triclinic Al4Si33C36 [P1, no. 1]
functional: r²SCANh
magnetic moment per atom: 0.00 μB/atom